Simulation summary

r²SCAN+rVV10 run on Ba6PdS5 (space group C2/m) finished: hull distance = 41 meV atom⁻¹, cohesive energy Ec = 4.86 eV per atom, calculated density = 4.61 g/cm3